rhombohedral V3Ru4Si (space group #166) by r2SCAN -> largest atomic moment 0.91 μB, magnetisation 0.19 T, size of the spin polarisation at Fermi level 56 %, lead of parallel spins over the best other order 12 meV per magnetic atom
tetragonal VPd15Sn4 (space group #123) by r2SCAN -> largest atomic moment 1.68 μB, magnetisation 0.00 T, size of the spin polarisation at Fermi level 0.00 %, lead of parallel spins over the best other order -19 meV per magnetic atom
monoclinic LuWO4 (space group #13) by r2SCAN+U+rVV10 -> largest atomic moment 0.39 μB, magnetisation 0.00 T, lead of parallel spins over the best other order -2 meV per magnetic atom
Nb2MnB2 (space group P4/mbm) by r2SCAN -> largest atomic moment 2.33 μB, magnetisation 0.00 T, size of the spin polarisation at Fermi level 0.00 %, lead of parallel spins over the best other order -14 meV per magnetic atom